Compound  Symmetry  Method  Result
PdCuGa2  P4/mmm, tetragonal  r²SCAN  real part of the dielectric function at 633 nm -15; imaginary part of the dielectric constant at a wavelength of 633 nm 20
Ti6MnGa2  P-62m, hexagonal  r²SCAN  magnetic moment 0.00 Bohr magnetons per atom
KHS3  P21, monoclinic  r²SCAN  average net Bader charge per K atom 0.84 e; average net Bader charge per H atom 0.14 e; average net Bader charge per S atom -0.33 e
RhPd5Pt6  Immm  r²SCAN  resistivity–mean free path product along the worst axis 7.45 ×10⁻¹⁶ Ω m²; transport spin polarisation 25 %
NdPd2O4  I41/a  r²SCAN  plasma frequency 2.27 eV; root-mean-square Fermi velocity 1.83 ×10⁵ m/s; ρλ 24.1 ×10⁻¹⁶ Ω m²; smallest intraband plasma frequency 0.53 eV; largest principal plasma frequency 2.75 eV; product of resistivity and electron mean free path along the most favourable axis 16.8 ×10⁻¹⁶ Ω m²
SrSi(BO3)2  R-3, rhombohedral  r2SCAN shifted to the HSE06 gap  ordinary refractive index at 589 nm 1.72; RI at 589 nm (along c) 1.66
PrEuCuS3  Pnma, orthorhombic  r²SCAN  shear modulus 40.3 GPa; modulus of elasticity 102 GPa; ν 0.26; density ρ 5.82 g/cm³; K 71.2 GPa; elastic anisotropy index Aᵁ 0.17
CsKRhF6  P312, trigonal  r²SCAN  m_n* parallel to the (001) plane 33 m0; effective electron mass in the c direction 21 m0
La4CoCl5  C2/m, monoclinic  r2SCAN+rVV10  number of 5d electrons per lanthanum atom in filled states 1.9; mean energy of the filled lanthanum 5d states measured from the valence band edge -2.29 eV; number of 4f electrons per lanthanum atom in filled states 0.2; mean energy of the filled lanthanum 4f states measured from the valence band edge -2.24 eV; number of 3d electrons per cobalt atom in filled states 7.8; mean energy of the filled cobalt 3d states measured from the valence band edge -1.77 eV
C14H23NO2  P-1, triclinic  r2SCAN+rVV10  average net Bader charge per C atom 0.13 e; average net Bader charge per H atom 0.08 e; average net Bader charge per O atom -1.29 e; average net Bader charge per N atom -1.20 e
Na5VO4F2  Amm2, orthorhombic  r²SCAN  effective electron mass in the c direction 3.4 m0; electron m* (∥ b) 4.5 m0; effective electron mass in the a direction 18 m0
C15H12N2OS  P-1, triclinic  r2SCAN+rVV10  shear modulus 4.8 GPa; modulus of elasticity 12.8 GPa; ν 0.33; density ρ 1.49 g/cm³; K 11.7 GPa; elastic anisotropy index Aᵁ 6.1
Gd4Si2O7S3  I41/amd, tetragonal  r²SCAN  magnetic moment 0.00 Bohr magnetons per atom
Sc2CoRh  P4/mmm, tetragonal  r²SCAN  EFG V_zz (Sc) -0.12 ×10²¹ V/m²; asymmetry parameter of the electric field gradient at Sc 0.00; absolute value of eQV_zz/h at the scandium nucleus 0.637 MHz; max. NQR freq. (Sc) 0.137 MHz; EFG V_zz (Co) 0.45 ×10²¹ V/m²; asymmetry parameter of the electric field gradient at Co 0.00
NaRhGeO4  Imma, orthorhombic  r²SCAN  formation energy from the elements -1.58 eV atom⁻¹
C24H22N2O22V2  P-1, triclinic  r2SCAN+rVV10  calculated band-gap energy 1.37 eV